Computed values

When tetragonal ZrHf3Ge4Sb4 in No. 107 (P = 1 GPa) is calculated with HSE, the calculated band gap is 0.0 eV.
When orthorhombic AgScSrSe3 in No. 63 is calculated with r²SCAN, the lowest zone-center optical phonon frequency (negative if imaginary) is 39.06 cm^-1, the relative permittivity ε_r (electronic contribution, averaged over directions) is 7.555 and the long-wavelength index of refraction (isotropic average) is 2.749.
We ran GGA-PBEsol on tetragonal CaPb2SbBr2Cl in No. 123 and found that its average volume per atom is 33 Å³ per atom.
When monoclinic AuRb3CsICl2 in No. 6 is calculated with r²SCAN (remark: without LO-TO splitting), the ω_max(Γ) is 126 cm^-1.
When orthorhombic ordered AlP0.2As0.8 in No. 44 is calculated with PET-MAD-S 1.6 (machine-learned potential), the shear modulus (VRH average) is 41.35 GPa, the polycrystalline Young's modulus (Hill) is 103.6 GPa, the Poisson's ratio (Voigt–Reuss–Hill average) is 0.253, the hardness (Vickers, empirical estimate) is 6.244 GPa, the aggregate compressional wave velocity V_P is 6.023 km/s and the transverse elastic wave velocity in the polycrystal is 3.464 km/s.
We ran optB88-vdW on Hf2TiTe6 in P-3m1 (-1% biaxial strain in the (0001) plane) and found that its density of states within about 0.2 eV of the Fermi energy is 0.381 states/eV per atom.
When rhombohedral BiInTe2 in No. 166 is calculated with PET-MAD-S 1.6 (machine-learned potential), the lowest zone-center optical phonon frequency (negative if imaginary) is 57.41 cm^-1.
When tetragonal B2NAs in No. 115 (ε_[001] = -0.8%, uniaxial) is calculated with GGA-PBEsol (remark: without LO-TO splitting), the ω_max(Γ) is 840 cm^-1.
We ran r²SCAN on tetragonal MoNbTiSi5 in No. 123 and found that its density of states within about 0.2 eV of the Fermi energy is 0.697 states/eV per atom.
We ran rVV10 on monoclinic ZrHfS3Se in No. 6 (ε_[001] = -2%, uniaxial) and found that its average volume per atom is 23 Å³ per atom.
When trigonal Sn3HfS7Se in No. 156 is calculated with TPSS (remark: doubtful: it includes the strain energy of another functional's geometry), the enthalpy of formation is -0.7 eV atom⁻¹.
We ran r²SCAN+D3(BJ) on triclinic TaN2F4 in No. 2 (at the lattice parameters of VN2F4) and found that its density of states within about 0.2 eV of the Fermi energy is 0.064 states/eV per atom.
We ran GGA-PBEsol on orthorhombic Sc3Se2S in No. 71 (uniaxially strained by +2% along [001], zero transverse strain) (remark: without LO-TO splitting) and found that its ω_max(Γ) is 364 cm^-1.
We ran r²SCAN on tetragonal lithium zinc arsenide (LiZnAs) in No. 129 and found that its CBM effective mass is 0.42 m_e.
When monoclinic CdPbSrO2ICl in No. 8 is calculated with HSE, the calculated E_g^dir is 4.048 eV.
When monoclinic SnCaKRbO4 in No. 10 (+1.5% equibiaxial strain in (001)) is calculated with r²SCAN, the lowest zone-center optical phonon frequency (negative if imaginary) is 72.32 cm^-1, the relative permittivity ε_r (electronic contribution, averaged over directions) is 3.427 and the long-wavelength index of refraction (isotropic average) is 1.851.